Simulation summary

At the r2SCAN+U shifted to the HSE06 gap level, the strontium manganese titanium oxide Sr2MnTiO6 [No. 225] shows a long-wavelength limit of the optical refractive index n_∞ of 2.34, a high-frequency dielectric constant ε_∞ of 5.48, a RI at 589 nm of 2.48, a direct absorption onset at α = 1 μm⁻¹ of 3.16 eV, a computed onset energy in excess of the band gap E_g of 0.49 eV and a direct absorption onset at α = 10 μm⁻¹ of 3.42 eV.

According to r2SCAN+rVV10 shifted to the HSE06 gap, Ag3ZrCl7 [Cm] has a long-wavelength limit of the optical refractive index n_∞ of 1.93, a high-frequency dielectric constant ε_∞ of 3.71, a RI at 589 nm of 1.98, a Δn (long-wavelength limit) of 0.024, a 589 nm birefringence of 0.025 and an Abbe number of 21.

At the r2SCAN+U shifted to the HSE06 gap level, the cesium thallium tungsten fluoride Cs2TlWF6 [No. 225] shows a long-wavelength limit of the optical refractive index n_∞ of 1.69, a high-frequency dielectric constant ε_∞ of 2.84, a RI at 589 nm of 1.72, an Abbe number of 25, a direct absorption onset at α = 1 μm⁻¹ of 3.08 eV and a computed onset energy in excess of the band gap E_g of 0.22 eV.

At the r2SCAN+rVV10 shifted to the HSE06 gap level, (H3O)2C2O2N8 [No. 12] shows a long-wavelength limit of the optical refractive index n_∞ of 1.81, a high-frequency dielectric constant ε_∞ of 3.26, a RI at 589 nm of 1.85, a Δn (long-wavelength limit) of 0.513, a 589 nm birefringence of 0.572 and an Abbe number of 22.